| formula | symmetry | case | theory | remark | E_surf [J m-2] |
|---|---|---|---|---|---|
| Sr₃GaSb₃ (1 0 -2) surface | P2₁/c, #14 | - | r2SCAN+rVV10 | - | 0.67 |
| Hf₂TiGe₂ (2 1 0) surface | P4/mbm, #127 | - | r²SCAN | - | 2.09 |
| CsW3Te3 | P63/m | (10-10) surface | r2SCAN+rVV10 | - | 0.27 |
| Zr₂₄IrO₄₇ (0 0 1) surface | P1, #1 | - | r²SCAN | - | 1.11 |
| MnCo₂Ni₂Al₅ (11-20) surface | R-3m, #166 | - | r²SCAN | - | 1.81 |
| TiTa₆Fe₆ (01-18) surface | R-3m, #166 | - | r²SCAN | - | 2.92 |
| Ba₂La₂ThSb₃S₂ (0 0 1) surface | I4/mmm, #139 | - | r2SCAN+rVV10 | - | 0.46 |
| Sc3Cu5 | P4/mmm | (111) surface | GGA-PBEsol | - | 1.57 |
| Tl₂LaSb₄O₁₂Cl (0001) surface | R-3, #148 | - | r2SCAN+rVV10 | may be polar | 0.62 |
| TiTaBi (0 0 1) surface | P4/nmm, #129 | - | r²SCAN | - | 0.10 |
| Li₇Ag₃₂AuF₄₀ (1 1 0) surface | P4, #75 | - | r²SCAN | - | 0.46 |
| MoReSi3 | I4mm | (103) surface | r²SCAN | - | 1.94 |
| PdMo₁₃S₂₆ (0001) surface | R3, #146 | - | r2SCAN+rVV10 | - | 0.24 |
| Zr₅Al₁₃Ge₂ (1 1 0) surface | I4/m, #87 | - | r²SCAN | - | 1.71 |
| AlTiCS2 | Cmcm | (132) surface | GGA-PBEsol | - | 0.07 |
| CaCdBe(SO₄)F₄ (0 0 1) surface | Amm2, #38 | - | r²SCAN | - | 0.44 |